Computed values

A (1 0 0) slab of As1 Ge1 Nb1 [P4/nmm, tetragonal] (film thickness 7.1 Å) was studied in DFT-PBEsol, where its surface energy equals 1.74 J/m2.
A (1 0 0) slab of Cl2 F2 Fr2 Hg1 [I4/mmm, tetragonal] (film thickness 7.4 Å) was studied in DFT-r2SCAN, where its surface energy equals 0.23 J/m2.
A (11-20) slab of Au2 Ca1 Mg1 [R-3m, rhombohedral] (film thickness 9.3 Å) was studied in PBEsol+D3(BJ) (remark: doubtful: it includes the strain energy of another functional's geometry), where its surface energy equals 1.31 J/m2.
Within DFT-r2SCAN, the (10-10) surface of Hf3Zr3AuSb2 [P-62m] (13.3 Å film) is found to have a surface energy of 1.78 J/m2.
The (100) surface of AgCuSb [P4/nmm] (12.5 Å film) was studied in DFT-HSE06 (remark: doubtful: it includes the strain energy of another functional's geometry), where its surface energy equals 0.65 J/m2.
A (1 1 0) slab of Al1 Ru2 Ti1 [P4/mmm, tetragonal] (film thickness 6.4 Å) was studied in PET-OMat-S (machine-learned potential), where its surface energy equals 2.38 J/m2.
A (1 1 0) slab of Ba1 O2 Zn1 [Pna21, orthorhombic] (film thickness 9.6 Å) was studied in PET-OMAD-S (machine-learned potential), where its surface energy equals 0.68 J/m2.
Within DFT-PBEsol, a (0 1 0) slab of Ag2 Ga4 Sc3 [C2/m, monoclinic] (film thickness 8.8 Å) is found to have a surface energy of 1.41 J/m2.
A (1 1 0) slab of Mg4 Ni1 Rh1 [P4/mmm, tetragonal] (film thickness 11.0 Å) was studied in PET-OMat-S (machine-learned potential), where its surface energy equals 1.16 J/m2.
Within MACE-MPA-0 (machine-learned potential), a (10-10) slab of Al1 Au5 [P-62m, hexagonal] (film thickness 17.2 Å) is found to have a surface energy of 0.77 J/m2.
Within PET-MAD-S 1.6 (machine-learned potential), a (11-20) slab of P1 Sr2 [R-3m, rhombohedral] (film thickness 8.9 Å) is found to have a surface energy of 0.72 J/m2.
A (1 0 0) slab of Al1 Ga2 In2 Sb5 [I-4m2, tetragonal] (film thickness 4.4 Å) was studied in r2SCAN+D3(BJ) (remark: doubtful: it includes the strain energy of another functional's geometry), where its surface energy equals 0.53 J/m2.
Within DFT (LDA), a (0 1 0) slab of Ag1 F4 Sc1 [P21/c, monoclinic] (film thickness 7.8 Å) (remark: doubtful: it includes the strain energy of another functional's geometry) is found to have a surface energy of 0.80 J/m2.
Within MACE-MPA-0 (machine-learned potential), a (1 1 0) slab of Al3 Co1 Cu1 Ni1 [P4mm, tetragonal] (film thickness 4.1 Å) is found to have a surface energy of 1.59 J/m2.
Within OFR2, a (0 1 0) slab of O4 Pd1 Sr2 [Pbam, orthorhombic] (film thickness 14.6 Å) (remark: doubtful: it includes the strain energy of another functional's geometry) is found to have a surface energy of 1.61 J/m2.
Within mBEEF, a (1 0 0) slab of B2 Ba2 Cd1 O6 [C2/m, monoclinic] (film thickness 4.2 Å) (remark: doubtful: it includes the strain energy of another functional's geometry) is found to have a surface energy of 0.72 J/m2.
A (1 0 0) slab of Cd1 S1 Se2 Zn2 [I-4m2, tetragonal] (film thickness 10.0 Å) was studied in DFT-r2SCAN, where its surface energy equals 0.41 J/m2.
Within DFT-PBEsol, a (1 0 0) slab of Pt4 Si1 [P4/nmm, tetragonal] (film thickness 7.9 Å) is found to have a surface energy of 1.96 J/m2.
Within DFT-r2SCAN, the (101) surface of Ti4NbGa3 [I4/mcm] (9.0 Å film) (remark: doubtful) is found to have a surface energy of 1.97 J/m2.
A (1 0 0) slab of As5 Ga1 In4 [I-4m2, tetragonal] (film thickness 4.2 Å) was studied in MACE-MPA-0 (machine-learned potential), where its surface energy equals 0.41 J/m2.
The (100) surface of CrRu2 [C2/m] (9.3 Å film) was studied in DFT-r2SCAN, where its surface energy equals 2.86 J/m2.
Within DFT (LDA), the (110) surface of HfPtNiIn [F-43m] (11.3 Å film) (remark: doubtful: it includes the strain energy of another functional's geometry) is found to have a surface energy of 1.69 J/m2.
Within TM, the (100) surface of Ni2AuGa [Pmma] (8.9 Å film) (remark: doubtful: it includes the strain energy of another functional's geometry) is found to have a surface energy of 2.10 J/m2.
A (11-20) slab of C1 Y3 [R-3m, rhombohedral] (film thickness 3.5 Å) was studied in PET-OMAD-S (machine-learned potential), where its surface energy equals 1.02 J/m2.